| compound | symmetry | method | result |
|---|---|---|---|
| C$_{22}$H$_{26}$O$_{6}$S | Amm2 | hybrid DFT (HSE06) | calculated least direct gap 3.95 eV; calculated band gap with spin-orbit coupling 3.82 eV |
| PtP$_{2}$O$_{6}$ | Pmna | GW (G₀W₀@r²SCAN) | calculated band gap 5.64 eV |
| Li$_{2}$TlCeBr$_{6}$ (lithium thallium cerium bromide) | R3 | r²SCAN+U | magnetisation 0.038 T |
| Na$_{2}$GaBSe$_{4}$ | I$\bar{4}$ | DFT (r2SCAN) | quadrupole coupling size (B) 0.198 MHz; highest NQR line (B) 0.099 MHz; field gradient Vzz (Se) 25.7 ×10²¹ V/m²; field gradient's asymmetry (Se) 0.92 |